DFT results

According to GGA-PBE, ordered Cd0.5Mg0.5Te [P3m1] has a formation energy per atom of -0.66 eV per atom.
According to r²SCAN, ScGa2AlN4 [Cm] (remark: doubtful: it includes the strain energy of another functional's geometry) has a formation energy per atom of -0.97 eV per atom.
At the PBE+D3(BJ) level, MoReTe4 [P-6m2] shows a formation energy per atom of -0.04 eV per atom.
At the PW91 level, SnGe2O6 [C222] (remark: doubtful: it includes the strain energy of another functional's geometry) shows a formation energy per atom of -1.41 eV per atom.
According to GGA-PBE, ordered In0.5Ga0.5P0.75Sb0.25 [Cmm2] (Imm2-ordered) (remark: doubtful: it includes the strain energy of another functional's geometry) has a formation energy per atom of -0.19 eV per atom.
According to GGA-PBE, xenotime YPO4 [I41/amd] has a formation energy per atom of -3.06 eV per atom.
According to GGA-PBE, the lanthanum lutetium scandium oxide LaLuSc2O6 [R3] (remark: doubtful: it includes the strain energy of another functional's geometry) has a formation energy per atom of -3.40 eV per atom.
Experimentally, GeSb2Te4 (R-3m) has a formation enthalpy of -79.14 kJ/mol (layered tetradymite-like, 298 K, silver-saturated, extrapolated from 455-505 K, EMF of galvanic cells). At the rVV10 level, hexagonal GST-124 [R-3m] shows a formation energy per atom of -0.12 eV per atom.